DFT results

[r2SCAN] diamond cubic silicon, interstitial Pt (Pt_i) (remark: may be far off, from a poor partition): Q_Bader(Pt), q = 0 = -1.34 e
[r2SCAN] tetragonal zirconium oxide, interstitial Pt (Pt_i): Q_Bader(Pt), q = +5 = 1.46 e, Q_Bader(Pt), q = +4 = 1.45 e, Q_Bader(Pt), q = +2 = 0.78 e, Q_Bader(Pt), q = 0 = 0.03 e
[r2SCAN] ordered Ge0.25Si0.75 in #115, interstitial Pt (Pt_i), ordered alloy (remark: may be far off, from a poor partition): Q_Bader(Pt), q = 0 = -1.37 e
[r2SCAN] hexagonal La2O3 in P-3m1, interstitial Pt: Q_Bader(Pt), q = +4 = 1.35 e, Q_Bader(Pt), q = +2 = 0.72 e, Q_Bader(Pt), q = 0 = -0.12 e
[r2SCAN] diamond (carbon), substitutional Pt impurity (Pt_C): Q_Bader(Pt), q = +2 = 0.57 e, Q_Bader(Pt), q = +1 = 0.52 e, Q_Bader(Pt), q = 0 = 0.48 e